We ran MS2 on a (001) slab of TiSi$_2$ (about 9 Å thick, with tantalum in place of the outermost titanium) and found that its work function is 4.18 eV.